Relaxed structures from a DFT study of a Si vacancy near the interface of SiO2 on 4H-SiC(1-100)

They can include metastable forms and reference structures, such as a clean host or a free molecule. Learned potentials proposed many of the starting structures, and made any amorphous part.

A periodic cell (C160H8O138Si223, net moment 2 μB), relaxed in HSE06:
529
Lattice="12.3112 10.0772 0 -12.3112 10.0772 0 -0.1149 0.7693 25.09" pbc="T T T"
Si -4.695 5.158 0.202
Si 4.519 5.272 0.189
C -4.555 7.064 0.211
C 7.755 7.072 0.224
C -7.713 7.188 0.172
C 4.601 7.186 0.172
H -9.294 10.021 0.199
H 3.041 10.026 0.195
Si -4.696 15.244 0.203
Si 4.52 15.351 0.195
Si 1.469 5.285 0.329
C 1.48 7.177 0.251
Si 1.471 15.366 0.341
C 1.475 17.255 0.271
Si -1.575 5.134 0.373
C -1.579 7.027 0.38
Si -1.574 15.225 0.381
C -1.584 17.117 0.399
Si 3.016 2.776 1.133
Si -6.152 7.763 1.069
Si 3.047 7.756 1.14
Si 6.155 7.765 1.081
Si 3.02 12.858 1.142
C -6.244 14.648 1.065
C 6.068 14.647 1.072
Si -0.031 2.639 1.185
C -3.171 4.532 1.153
C -0.021 4.526 1.191
C 3.025 4.668 1.194
Si -3.105 7.749 1.212
Si -9.264 7.755 1.152
Si -0.042 7.753 1.193
Si 9.197 7.756 1.237
C -9.283 9.622 1.222
C -6.152 9.647 1.179
C -3.128 9.647 1.196
C -0.091 9.632 1.203
C 3.034 9.625 1.216
C 6.152 9.647 1.214
Si -0.026 12.724 1.174
Si -6.223 12.762 1.154
Si -3.136 12.772 1.244
Si 6.087 12.763 1.174
C -3.17 14.618 1.151
C -0.021 14.612 1.198
C 3.029 14.751 1.206
Si -0.046 17.833 1.219
Si -3.142 2.688 1.267
C 9.154 9.65 1.267
C -0.104 19.71 1.252
C 1.52 2.079 2.046
Si -7.728 10.27 2.037
Si 1.484 10.267 2.044
C -7.77 12.168 2.012
C 1.519 12.16 2.04
C 4.54 12.171 2.03
C -1.581 2.075 2.104
Si -10.826 10.265 2.071
Si -4.655 10.26 2.104
Si -1.599 10.259 2.107
Si 4.578 10.273 2.056
C -4.686 12.156 2.08
C -1.577 12.156 2.086
C 7.618 12.157 2.109
Si 7.618 10.265 2.186
Si 10.692 10.261 2.162
Si -6.203 5.21 2.892
Si -3.138 5.205 2.933
Si 6.103 5.209 2.886
C -6.167 7.109 2.866
C -0.037 7.092 2.949
C 3.039 7.127 2.921
C 6.139 7.109 2.875
Si -3.142 15.291 2.935
C 3.047 17.21 2.939
Si -0.036 5.193 2.96
Si 3.036 5.24 2.955
C -3.11 7.1 2.96
Si -0.038 15.28 2.969
Si 3.042 15.323 2.969
C -3.121 17.189 2.982
C -0.043 17.18 2.976
Si 1.507 2.699 3.826
C -4.672 4.588 3.82
C -1.59 4.585 3.83
C 1.505 4.588 3.848
C 4.578 4.584 3.805
Si -7.71 7.741 3.798
Si -4.652 7.727 3.823
Si -1.572 7.724 3.844
Si 1.5 7.739 3.823
Si 4.584 7.737 3.787
Si 7.644 7.735 3.849
C -10.827 9.631 3.846
C -7.724 9.63 3.818
C 1.471 9.628 3.813
C 4.555 9.621 3.828
Si -7.747 12.774 3.801
Si -4.666 12.776 3.837
Si -1.578 12.784 3.844
Si 1.504 12.782 3.82
Si 4.564 12.779 3.819
C -4.675 14.664 3.811
C -1.593 14.675 3.834
C 4.585 14.669 3.822
Si 1.505 17.822 3.843
Si -1.578 2.7 3.858
C -4.65 9.615 3.857
C -1.588 9.614 3.859
C 10.687 9.627 3.93
Si 7.64 12.778 3.86
C 1.505 14.672 3.854
Si -1.585 17.817 3.871
C 7.59 9.622 3.982
C -0.034 2.079 4.724
Si -9.271 10.254 4.71
Si -6.193 10.255 4.715
Si -3.115 10.254 4.738
Si -0.047 10.259 4.719
Si 3.008 10.252 4.683
C -9.272 12.148 4.705
C -6.205 12.147 4.693
C 3.031 12.15 4.7
C 6.103 12.148 4.713
C -3.117 12.152 4.721
C -0.038 12.158 4.711
C 9.191 12.164 4.74
Si -0.047 0.184 4.75
Si 9.14 10.279 4.83
Si 5.991 10.253 4.866
Si -4.645 5.213 5.6
Si -1.576 5.214 5.606
Si 1.503 5.221 5.617
Si 4.579 5.201 5.578
C -7.705 7.105 5.586
C -4.642 7.107 5.598
C -1.57 7.106 5.615
C 1.502 7.113 5.603
C 4.568 7.086 5.555
C 7.675 7.102 5.604
Si -4.65 15.29 5.593
Si -1.586 15.319 5.611
Si 1.506 15.304 5.624
Si 4.606 15.278 5.6
C -1.589 17.224 5.643
C 1.508 17.197 5.622
Si 6.111 7.694 6.434
C 3.029 9.618 6.443
Si -0.023 2.707 6.492
C -3.107 4.575 6.498
C -0.04 4.594 6.502
C 3.048 4.583 6.494
Si -6.173 7.737 6.479
Si -3.103 7.739 6.493
Si -0.034 7.739 6.498
Si 3.049 7.732 6.466
Si 9.175 7.792 6.53
C -9.263 9.623 6.486
C -6.179 9.625 6.484
C -3.098 9.627 6.505
C -0.035 9.627 6.489
Si 6.162 12.711 6.485
Si -9.267 12.773 6.473
Si -6.187 12.772 6.457
Si -3.101 12.779 6.492
Si -0.038 12.788 6.479
Si 3.042 12.785 6.464
Si 9.229 12.757 6.516
C 6.153 14.624 6.487
C -6.193 14.658 6.459
C -3.106 14.666 6.487
C -0.047 14.68 6.499
C 3.055 14.672 6.497
Si -0.033 17.824 6.517
Si 3.063 17.81 6.49
C -0.033 19.708 6.517
C 9.103 9.73 6.655
Si 4.628 10.282 7.169
C -7.72 12.148 7.323
C -4.646 12.152 7.348
C 1.497 12.157 7.345
C 4.589 12.167 7.315
C -1.533 2.094 7.412
C 1.505 2.075 7.362
Si -10.799 10.259 7.385
Si -7.719 10.254 7.356
Si -4.638 10.26 7.369
Si -1.558 10.265 7.39
Si 1.507 10.261 7.355
Si 10.763 10.282 7.428
C 7.751 11.952 7.402
C -1.559 12.164 7.391
C 8.057 10.414 7.584
C -6.156 7.109 8.246
C 6.162 7.12 8.216
Si -6.178 15.3 8.219
Si 6.138 15.292 8.237
Si -3.09 5.226 8.266
Si -0.04 5.229 8.281
Si 3.061 5.222 8.272
C -3.092 7.119 8.268
C -0.03 7.121 8.282
C 3.07 7.118 8.25
Si -3.094 15.309 8.258
Si -0.043 15.306 8.282
Si 3.062 15.301 8.281
C -3.082 17.2 8.269
C -0.026 17.197 8.296
C 3.071 17.193 8.275
C 4.665 9.626 8.978
C 7.76 9.737 8.952
Si 1.5 2.7 9.126
C -4.637 4.579 9.087
C 1.499 4.59 9.143
Si -7.678 7.73 9.142
Si -4.626 7.748 9.148
Si 1.525 7.745 9.136
Si 4.643 7.743 9.091
Si 7.697 7.805 9.082
C -7.703 9.614 9.121
C -4.62 9.633 9.14
C 1.519 9.631 9.126
Si -7.709 12.783 9.07
Si -4.639 12.787 9.111
Si 1.496 12.776 9.111
Si 4.604 12.791 9.06
Si 7.698 12.765 9.121
C -4.646 14.674 9.08
C 1.497 14.666 9.144
Si -1.537 2.725 9.193
C -1.569 4.613 9.215
C 4.617 4.597 9.15
Si -1.571 7.75 9.178
C -10.794 9.63 9.162
C -1.542 9.639 9.167
C 10.789 9.642 9.188
Si -1.551 12.793 9.177
C -1.576 14.686 9.207
C 4.618 14.676 9.161
Si -1.564 17.831 9.187
Si 1.525 17.821 9.157
Si 3.105 10.234 9.919
Si 6.182 10.295 9.865
C -9.245 12.126 9.905
C 3.068 12.126 9.882
C -6.192 12.151 9.945
C 6.123 12.165 9.927
Si -9.235 10.228 10.009
Si -6.171 10.267 9.985
Si -3.082 10.278 10.036
Si 9.255 10.296 10.027
C -3.107 12.161 10.008
C 9.227 12.169 10.031
C 0.004 2.102 10.111
Si -0.004 10.273 10.066
C -0.002 12.177 10.092
Si 0.001 20.352 10.094
Si -4.648 5.231 10.834
Si -4.65 15.338 10.811
Si 1.494 5.242 10.906
C -7.633 7.117 10.927
C -4.618 7.133 10.928
C 1.531 7.132 10.913
C 4.683 7.129 10.88
C 7.698 7.177 10.876
Si 1.492 15.314 10.91
C 1.531 17.205 10.932
Si 4.661 5.233 10.952
Si -1.581 5.265 11.018
C -1.588 7.157 10.985
Si -1.583 15.34 11.012
Si 4.66 15.301 10.97
C -1.586 17.233 10.99
C 6.182 9.697 11.645
Si -9.261 12.786 11.597
Si 3.051 12.776 11.58
C 3.05 4.599 11.722
Si 3.134 7.704 11.73
C 3.114 9.577 11.711
Si -6.23 12.768 11.69
Si 6.083 12.76 11.681
C 3.045 14.663 11.724
C -3.178 4.573 11.782
Si -6.121 7.81 11.823
Si -0.015 7.768 11.794
Si 6.193 7.829 11.768
C -9.22 9.573 11.792
C -6.157 9.685 11.751
C -3.074 9.703 11.824
C 9.242 9.709 11.812
Si -3.092 12.776 11.775
Si 9.231 12.774 11.794
C -6.089 14.646 11.824
C 6.219 14.63 11.837
C -3.187 14.659 11.764
Si -0.017 17.842 11.809
Si 3.124 17.775 11.772
Si -3.127 17.914 11.845
Si 0.004 2.76 11.922
C -0.031 4.656 11.922
Si -3.124 7.826 11.863
C 0.003 9.631 11.862
Si 0.002 12.83 11.907
C -0.036 14.727 11.919
C 0 19.707 11.888
C 1.632 2.061 12.645
Si 1.608 10.222 12.637
Si -7.701 10.291 12.64
Si 4.633 10.286 12.557
Si 7.662 10.346 12.612
C 1.635 12.126 12.626
C -7.78 12.183 12.574
C -4.696 12.213 12.616
C 4.533 12.171 12.553
C 7.616 12.21 12.608
C -1.557 2.095 12.715
Si -10.723 10.23 12.687
Si -4.647 10.344 12.655
C -1.563 12.173 12.693
Si -1.53 10.301 12.772
Si 10.777 10.3 12.783
O -3.611 4.949 13.132
O -3.61 15.035 13.116
O 3.307 6.94 13.188
O 3.293 16.994 13.219
O -0.065 7.11 13.294
O -0.063 17.176 13.306
Si 3.006 5.354 13.421
O 6.385 7.532 13.399
Si 2.998 15.404 13.43
O -5.91 7.516 13.452
O -3.326 7.577 13.493
Si -5.152 14.54 13.487
Si 7.159 14.524 13.501
O -3.347 17.659 13.472
Si 0.098 5.518 13.606
Si 0.092 15.581 13.609
H -1.619 2.479 13.742
H -1.628 12.56 13.718
O -4.99 12.931 13.85
O 2.138 2.541 13.923
O 2.143 12.59 13.908
O 7.317 12.911 13.85
H -7.659 9.848 14.048
H 4.703 9.802 13.95
O 7.591 9.745 14.127
Si 3.782 12.846 14.094
Si -8.534 12.873 14.106
O 1.585 5.273 14.17
O -10.565 9.729 14.219
O -4.684 9.74 14.169
O 1.797 9.69 14.159
O 1.575 15.316 14.175
O 4.011 4.42 14.301
Si -4.638 8.114 14.32
Si 7.648 8.122 14.289
O -1.471 9.848 14.348
O 4.012 14.47 14.297
O 10.821 9.834 14.355
O -5.676 5.12 14.835
O -0.897 5.099 14.805
O -5.692 15.217 14.813
O -0.904 15.172 14.811
O -8.104 12.179 15.471
O 4.216 12.162 15.463
Si 1.798 9.005 15.62
O 2.817 7.739 15.73
O 2.797 17.826 15.742
Si 1.772 19.088 15.662
O -4.635 7.844 15.913
O 7.651 7.86 15.886
O 0.267 8.553 15.917
Si -1.102 9.43 15.873
Si -1.122 19.501 15.883
O 0.244 18.62 15.951
Si -6.186 15.241 16.348
Si -0.954 4.689 16.368
Si -0.944 14.767 16.377
Si 6.116 15.245 16.36
O -1.273 3.105 16.451
O -7.232 6.413 16.451
O 5.101 6.415 16.462
O -1.268 13.184 16.46
O -2.33 8.694 16.593
O -2.353 18.764 16.594
O -10.012 10.105 16.747
O 2.32 10.11 16.697
Si -8.318 7.532 16.828
Si 4.005 7.527 16.825
O -0.774 10.708 16.784
O 11.515 10.706 16.788
Si -8.095 12.923 16.907
Si 4.221 12.914 16.897
O -6.808 13.873 16.942
O 5.504 13.867 16.94
O 2.971 3.854 17.107
O 0.47 4.93 17.139
O -2.165 5.451 17.094
O -7.674 9.027 17.083
O 4.646 9.022 17.08
O 2.976 13.923 17.1
O 0.484 15.005 17.138
O -2.141 15.537 17.12
O -4.871 5.285 17.226
Si -3.782 8.368 17.227
Si 8.5 8.366 17.212
O -4.836 15.326 17.177
Si -0.605 2.04 17.468
Si -0.596 12.117 17.471
O 0.944 2.427 17.714
Si -8.701 10.155 17.709
Si 3.611 10.152 17.688
O 0.951 12.502 17.725
Si 1.546 3.925 17.842
Si 1.557 14 17.845
O -8.103 11.649 17.911
O 4.212 11.642 17.904
Si -3.506 5.541 17.995
O -4.516 9.645 17.962
O 7.784 9.646 17.958
Si -3.503 15.613 17.988
O 3.27 7.112 18.211
O 3.261 17.196 18.217
O -3.62 7.15 18.319
O -3.659 17.22 18.3
O -1.269 2.141 18.928
O -1.268 12.214 18.928
O -3.446 4.376 19.14
O -3.455 14.457 19.141
O -9.101 9.611 19.182
O 3.188 9.607 19.155
O 1.815 4.33 19.38
O 1.827 14.408 19.383
Si 3.331 8.035 19.543
Si -4.303 10.213 19.503
Si 8.008 10.211 19.498
Si -8.976 8.033 19.554
O -2.735 9.802 19.649
O 9.574 9.793 19.649
O -4.435 11.875 19.783
O 7.879 11.873 19.777
O -7.504 7.777 20.156
O 4.8 7.795 20.159
Si -3.77 13.344 20.31
Si 8.542 13.341 20.307
O 2.072 7.646 20.449
O -0.622 8.185 20.366
O -0.621 18.262 20.375
Si -1.041 2.18 20.53
O -5.316 9.325 20.466
O 6.996 9.327 20.463
Si -1.039 12.256 20.53
O 2.076 17.728 20.463
Si -1.65 9.392 20.767
Si -1.652 19.469 20.771
Si 1.204 4.351 20.874
Si 1.209 14.429 20.875
O 0.185 3.106 21.013
O 0.403 5.758 21.047
O 0.188 13.183 21.009
O 0.408 15.835 21.05
O -2.418 2.817 21.081
Si 0.612 7.366 21.068
Si -6.218 8.082 21.077
Si 6.094 8.087 21.075
O -0.796 10.744 21.064
O 11.511 10.745 21.065
O -2.416 12.896 21.078
Si 0.614 17.444 21.078
O -5.393 6.694 21.265
O 6.915 6.695 21.26
O -4.538 14.278 21.433
O 7.767 14.273 21.427
O 2.423 4.152 21.956
O -2.638 8.976 21.968
O 9.677 8.984 21.978
O 2.423 14.23 21.964
Si -4.527 5.653 22.173
Si -4.527 15.739 22.173
O -3.087 6.428 22.362
O -3.089 16.517 22.366
O -6.848 8.366 22.532
O 5.478 8.376 22.535
O 0.631 7.9 22.579
O 0.628 17.973 22.592
Si -2.947 7.888 23.085
O 2.929 8.979 23.146
Si -2.944 17.974 23.097
O -9.396 8.987 23.16
Si 2.728 4.507 23.505
Si 2.731 14.587 23.513
Si -7.854 8.936 23.636
Si 4.466 8.935 23.638
O -5.004 5.464 23.726
Si 1.398 8.793 23.662
O -11.586 10.29 23.737
O 0.75 10.3 23.703
O -5.007 15.554 23.725
Si 1.386 18.867 23.681
O 4.077 5.416 23.77
O -7.358 10.497 23.766
O 4.955 10.495 23.793
O 4.08 15.496 23.776
O 1.443 5.415 23.922
O -4.318 8.232 23.929
O 7.998 8.24 23.944
O -1.834 10.947 23.912
O -4.677 10.975 23.884
O 7.628 10.958 23.923
O 1.448 15.497 23.934
O 10.454 10.917 23.973
H -1.643 5.487 24.053
O -1.673 8.104 24.067
H -1.637 15.583 24.059
O -1.672 18.185 24.082
Si -0.364 1.022 24.622
O 2.842 3.259 24.577
Si -0.345 11.112 24.581
Si -6.149 11.192 24.578
Si 6.158 11.189 24.612
Si -3.255 11.283 24.624
O 2.851 13.341 24.586
Si 9.037 11.272 24.679
O -0.122 2.638 24.801
O -0.107 12.728 24.786
O -6.36 12.799 24.766
O 5.952 12.797 24.788
O -3.242 12.902 24.835
O 9.057 12.893 24.86
